r²SCAN run on HfCe3O8 (C2/c) finished: formation energy = -3.69 eV/atom